## Mn_Sc at the Σ3 (112)[1-10] STGB in L1₂ Al3Sc, solute coverage of 0.61 nm⁻²
PBEsol + Landauer transport results
remark: the same calculation in r2SCAN missed its lab check on pure metals' clean boundaries; what a magnetic solute adds depends strongly on the functional; may not be converged
specific resistance of one spin channel alone (spin up): 3.81 fΩ m²
specific resistance of one spin channel alone (spin down): 3.54 fΩ m²

## amorphous Si4O5N2, reaction Si-O + HBr → Si-Br + H-O of one molecule with one Si-O bond, at one 1.62 Å bond picked for a low transition state, with the attacked Si bonded to 2 O and 2 N, and the leaving O to 2 Si at an angle of 132° to the bond, before the molecule comes
r²SCAN+rVV10 results
remark: a learned potential made the glass
Bader charge of the attacked Si: 3.18 e
Bader charge of the leaving O: -1.63 e

## Ga-Zn-O in the amorphous phase (Ga:Zn at. ratio 2:1), Ga atom (with a share of the trapped electrons; neighbours O at 1.86, 1.99 and 2.04 Å; nearest metal Zn at 2.56 Å; 3.43 Å from the defect) at interstitial H (charge -1; as a hydroxyl; nearest metals Ga at 2.4 Å, Ga at 2.4 Å, Ga at 2.7 Å, Zn at 2.8 Å and Ga at 3.1 Å)
HSE06 on r²SCAN geometries results
remark: such values missed their lab check; a learned potential made the glass; metals trap two of the electrons; includes a lasting rearrangement of the glass
quadrupole coupling C_Q of ⁷¹Ga: -32.3 MHz
field-gradient asymmetry η: 0.56

## α-quartz silicon dioxide (P3221), (Ge(Si)–K(i)) defect complex, charge 0, spin 1/2, about C1 symmetry, nucleus: Si with 4 O at 1.60 to 1.65 Å, 3.3 Å from the atom with the most spin
DD-PBE0 on HSE06 geometries results
remark: this charge is never the stable one
net spin on the atom (in its Voronoi cell): 0.003 electrons

## monoclinic HfO2(-111) hydroxylated to 2.3 terminal OH/nm² and 2.3 bridging OH/nm², reaction O-H* + O-SiH3* → (O)2SiH2* + H2 (later ligand exchange; following O-H* + SiH3(NiPr2) → O-SiH3* + HNiPr2; the grafted Si is bonded to two O of the surface), 1.31 nm² supercell
r²SCAN+rVV10 results
remark: not checked against measurements
reaction energy (to the separated products): 0.06 eV
reaction energy (to the separated products, at the best site found): -0.39 eV
reaction energy (to the adsorbed products, before desorption): 0.18 eV

## copper (Fm-3m), Mn-P complex formed by replacing two Cu atoms with one Mn and one P, 3.59 Å pair in a 108-site cell, parent sites 3.57 Å apart, 4 host atoms common to both first shells
r2SCAN results
change in the relaxation volume on pairing: 0.0 Å³
largest displacement of a host atom: 0.04 Å
Bader charge of Mn: 0.72 e
shortest Mn-Cu distance: 2.55 Å
displacement of Mn off the lattice site: 0.03 Å
Bader charge of P: -0.57 e

## second intermediate in the aqueous cleavage of the Si-O bond of Si(OH)3-OAs(OH)2 (a cluster model of arsenic-doped oxide) by two HF, 3 further explicit waters, etchant at 1 mol/L, its parts already together, associative path; at this point: adduct
ωB97M-V/SMD//B3LYP-D4 results
Si-O Wiberg bond order (bond to the leaving group): 0.42
intrinsic atomic orbital charge on the central Si: 1.92 e
intrinsic atomic orbital charge on the leaving O: -0.78 e
Si-F Wiberg bond order (new bond): 0.51

## transition state for the gas-phase protolysis reaction WO(CH3O)3Cl + CH3OH → WO(CH3O)4 + HCl, singlet pathway
ωB97X-D3(BJ) results
magnitude of the imaginary frequency: 168 cm-1
total Hirshfeld charge on the first reactant's atoms: -0.01 e

## regular Ga-O bond near the interface of HfO2-covered GaN(0001), 0.0 Å into the GaN from interface 1, the Ga face, (0001), of GaN against HfO2, total charge 0, reaction: among the atoms of Ga-O + H2, a step that breaks O-Hf, O-Hf, Hf-O, Hf-O, Hf-H, Hf-O, O-Hf and H-H and forms O-H, O-Hf, Hf-O, O-Hf, Hf-O, Hf-O, Hf-H and Hf-O
r²SCAN+rVV10 results
remark: one path at one site in one model; a more direct path may be much lower; may include a change elsewhere in the stack; the top is that of the reactants' approach, before the bond breaks; not checked against measurements
forward barrier: 0.08 eV
reverse barrier: 0.17 eV

## diamond(110) otherwise covered with H, reaction PH2* → PH* + H* (decomposition of an adsorbed fragment; the group's H moves to a surface C atom that is bonded to its site) at two bonded surface atoms (C-PH2 and bare C), 1.07 nm² supercell
HSE06-D3(BJ)//r²SCAN+rVV10 with a ωB97M-V cluster correction results
remark: not checked against measurements
reaction energy: -0.77 eV

## an extra La atom in amorphous GeO2, charge +2, Fermi level at mid-gap, mean over cells' lowest sites
DD-PBE0 on r²SCAN geometries results
remark: not checked against measurements; a learned potential made the glass
solution energy (against a free La atom): -9.97 eV

## Hf(N(CH3)2)(NH3)Cp adsorbed on Hf/N-terminated HfN(100)
rev-vdW-DF2 results
remark: this method missed its lab check
formation energy (against Hf(s), CH4(g), NH3(g) and H2(g)): 4.48 eV

## NiCl2* + Al* -> AlCl* + NiCl* step on the Al-terminated Ni2Al3(10-11) slab
rev-vdW-DF2 results
remark: this method missed its lab check; the saddle is only one stage's, and another may be higher; DFT didn't follow the whole path
activation barrier from the separately adsorbed reactants: 0.78 eV

## orthorhombic antipolar Hf0.5Zr0.5O2 (space group No. 61, Pbca) containing uncompensated oxygen vacancies on 1.56% of the O sublattice, εxx = εyy = 0% referred to the polar phase's (111) plane, this phase's own lowest-energy orientation, one SQS realization, Hf16Zr16O63
r2SCAN results
remark: not checked against measurements
shortest edge of the pseudocubic cell: 5.036 Å
middle edge of the pseudocubic cell: 5.073 Å
longest edge of the pseudocubic cell: 5.254 Å

## ordered Hf0.5Zr0.5O2 (Pc), (Al(Zr)–H(i)) defect complex, polar orthorhombic phase, Hf and Zr in alternate (001) planes, charge -1, spin 1/2, about C1 symmetry, nucleus: Hf with 7 O at 2.05 to 2.27 Å, 3.28 Å from the atom with the most spin
PBEsol on HSE06 geometries results
remark: this charge is never the stable one
net spin on the atom (in its Voronoi cell): 0.113 electrons

## gas-phase ligand exchange via proton transfer MoI4 + CH3CH(CH3)OH → Mo(CH3CH(CH3)O)I3 + HI
ωB97M-V//ωB97X-D3(BJ) results
remark: this method missed its lab check on transition metals' reaction enthalpies
reaction enthalpy at 298 K: 2.1 kJ/mol
Gibbs energy of reaction at 100 °C and 1 bar: 5.9 kJ/mol
Gibbs energy of reaction at 200 °C and 1 bar: 7.3 kJ/mol
Gibbs energy of reaction at 300 °C and 1 bar: 8.5 kJ/mol
Gibbs energy of reaction at 400 °C and 1 bar: 9.8 kJ/mol

## Ni adatom on monolayer MoS2, biaxial tensile strain ε = 3%, single-adatom limit
transition-state theory on PBEsol with r²SCAN+rVV10's prefactor results
remark: the same calculation in r2SCAN+rVV10 missed its lab check on barriers
rate per path of hopping in the easiest direction (25 °C): 0.061 s⁻¹
rate per path of hopping in the easiest direction (100 °C): 38 s⁻¹
rate per path of hopping in the easiest direction (250 °C): 57000 s⁻¹
rate per path of hopping in the easiest direction (400 °C): 3.3e+06 s⁻¹

## amorphous Nb2O5, reaction Nb-O + H2S → Nb-SH + H-O of one molecule with one Nb-O bond, at one 3.39 Å bond picked for a low transition state, with the attacked Nb bonded to 5 O, and the leaving O to 2 Nb at angles of 113° and 134° to the bond
r²SCAN+rVV10 results
remark: not checked against measurements; a learned potential made the glass; other bonds change too; the search is unsure in glasses with a metal; counted from a lower form of the glass
energy of the molecule beside the bond before it reacts (relative to the free gas and the empty glass): -0.32 eV

## bilayer of GaSe-type Ga2SSe (S-Ga-Ga-Se from the bottom) on ZrS2 in AbC BaaB stacking, atomic planes listed from the bottom, A/B/C for anions, layers strained to share one in-plane unit cell
r²SCAN+rVV10 results
remark: not checked against measurements
valence band maximum relative to the vacuum above (at 0.17 of the way from Γ to K): -6.059 eV
share of the valence band maximum on layer 1 from the bottom: 10 %
share of the valence band maximum on layer 2 from the bottom: 90 %
conduction band minimum relative to the vacuum above (at M): -5.099 eV
share of the conduction band minimum on layer 1 from the bottom: 99 %
share of the conduction band minimum on layer 2 from the bottom: 1 %

## Aurivillius-phase SBT (Cmc21), Mg(Bi) defect
r²SCAN with HSE06 band edges results
remark: the host's gap is unsure; the carriers probably lie mostly on the host's atoms; this method missed its lab check
transition level above valence band (+1/-1): 1.01 eV
transition level below conduction band (+1/-1): 2.76 eV

## N2H4 adsorbed on hydroxylated β-Ga2O3(010), with 5.8 terminal OH and 5.8 bridging OH per nm², coverage 0.73 per nm², intact
r²SCAN+rVV10 results
net Bader charge on the adsorbate: 0.12 e
vacuum level shift on adsorption: -0.25 eV

## cubic ZnS (F-43m) with Cl on 3.12% of the S sites (8.0×10²⁰ cm⁻³), periodic array of neutral dopants, at the undoped r2SCAN lattice, no spin-orbit coupling
HSE06 on r²SCAN geometries results
remark: not checked against measurements
dopant scattering potential for electrons (rms matrix element times cell volume, between states 0.58 Å⁻¹ apart and 1.17 eV from the band edge): 47 eV Å³

## Ga-Zn-O in the amorphous phase (Ga:Zn at. ratio 1:2), Zn atom (bonded to 5 O; to 4 O without the defect; 3.94 Å from the defect) at an O vacancy (charge +2; the missing O was bonded to 1 Ga and 2 Zn; nearest metals Zn at 2.4 Å, Ga at 2.4 Å, Zn at 3.0 Å, Zn at 3.2 Å and Zn at 3.5 Å)
r2SCAN results
remark: such values missed their lab check; a learned potential made the glass
quadrupole coupling C_Q of ⁶⁷Zn: 25.2 MHz
field-gradient asymmetry η: 0.67

## bulk SiGe (F-43m) in which 1.56% of the silicon sites are occupied by vanadium (impurity density 3.7×10²⁰ cm⁻³), ordered alloy phase, periodic dopants in the neutral charge state, undoped r2SCAN lattice vectors, spin-orbit effects omitted
r2SCAN results
remark: not checked against measurements
dopant scattering potential for holes (rms matrix element times cell volume, between states 0.49 Å⁻¹ apart and 0.26 eV from the band edge): 45 eV Å³

## ligand redistribution GaF3(g) + SiCl(CH3)3(g) → GaClF2(g) + SiF(CH3)3(g)
ωB97X-D3(BJ) results
Ga-F distance (reacting bond in the first reactant): 1.73 Å
Ga-F Mayer bond order (reacting bond in the first reactant): 1.06
Hirshfeld charge on the Ga in the first reactant: 0.83 e
Si-Cl distance (reacting bond in the second reactant): 2.08 Å
Si-Cl Mayer bond order (reacting bond in the second reactant): 1.09
Hirshfeld charge on the Si in the second reactant: 0.39 e

## amorphous In-Ga-Zn-O (In:Ga:Zn = 2:1:3), O atom (bonded to 1 Ga and 2 Zn; 2.84 Å from the defect) at an O vacancy holding one H (charge +1; as H on metal; the missing O was bonded to 1 In, 1 Ga and 1 Zn; nearest metals Zn at 1.9 Å, In at 2.2 Å, In at 3.0 Å, Zn at 3.1 Å and Zn at 3.1 Å)
r2SCAN results
remark: such values missed their lab check; a learned potential made the glass; includes a lasting rearrangement of the glass
quadrupole coupling C_Q of ¹⁷O: -3.60 MHz
field-gradient asymmetry η: 0.63

## hydroxylated wurtzite ZnO(0001), with 5.6 bridging OH per nm², etch step *Zn + *OH + HF(g) + NH3(g) → *Zn-F + H2O(g) + NH3(g) (HF turning OH into H2O, with NH3 as the proton's relay), 1.08 nm² cell
RPBE//r²SCAN+rVV10 results
remark: not checked against measurements; a better way to the gas may need less; the polar slab has an unscreened field
desorption energy of both gaseous products: 1.05 eV

## interstitial O near the interface of amorphous SiO2 on amorphous InGaZnO4, 3.7 Å into the amorphous InGaZnO4 from interface 1, bonded to 1 O at charge +2, bonded to 2 Ga + 1 In at charge -2
TASK results
remark: one site in one model; a metastable level in HSE06; the defect moves or rebonds away from this site; its depth differs with its charge; the same calculation in HSE06 missed its lab check
transition level above valence band of amorphous InGaZnO4 (0/-1): 1.10 eV

## 5-layer stack of H-MoTe2 in AbA CaC AbA BcB CaC stacking, stacking notation starts at the bottom, capitals mark anions
rev-vdW-DF2 results
remark: not checked against measurements
mean electrostatic potential at layer 2's atoms minus layer 1's (from the bottom): 62.9 mV
mean electrostatic potential at layer 3's atoms minus layer 2's (from the bottom): -55.6 mV
mean electrostatic potential at layer 4's atoms minus layer 3's (from the bottom): -58.7 mV
mean electrostatic potential at layer 5's atoms minus layer 4's (from the bottom): -65.9 mV

## pristine W(110), surface W atom (bonded to 10 W, and to C of the adsorbate; level with the adsorbate-free surface's top heavy atom; one of 2 alike) beside intact adsorbed benzaldehyde, areal coverage of 0.88 per square nanometer
r²SCAN+rVV10 results
shortest bond length W-W: 2.68 Å
longest bond length W-W: 3.17 Å
bond length W-C (to the adsorbate): 2.49 Å

## zirconium disilicide (Cmcm), K(Si) defect, most favorable crystallographically distinct site
PBEsol on r²SCAN geometries results
remark: not checked against measurements
solution energy (against bulk K and bulk Si): 4.36 eV

## ordered ZnSe0.25S0.75 (P-43m), C(i) defect, alloy with an ordered atomic arrangement
HSE06 results
remark: a lower state may be missing; this method missed its lab check
lowest stable charge: -1 e